4H-carborundum [P6<sub>3</sub>mc, #186], Pt-on-C substitution (PtC), 4H polytype, quasi-cubic C site, charge q = 0, defect density 1 × 10²⁰ cm⁻³ | PBEsol (partly with r2SCAN force constants) + T-matrix and Boltzmann transport (remark: the same calculation in r2SCAN missed its lab check; from a small supercell, whose images affect the defect strongly) | average rate of phonon scattering by defects at 2 THz from bond-stiffness changes alone: 0.38 ns⁻¹ | average rate of phonon scattering by defects at 3 THz from bond-stiffness changes alone: 2.3 ns⁻¹ | average rate of phonon scattering by defects at 4 THz from bond-stiffness changes alone: 10 ns⁻¹ | average rate of phonon scattering by defects at 6 THz from bond-stiffness changes alone: 150 ns⁻¹ | average rate of phonon scattering by defects at 8 THz from bond-stiffness changes alone: 130 ns⁻¹ | average rate of phonon scattering by defects at 12 THz from bond-stiffness changes alone: 110 ns⁻¹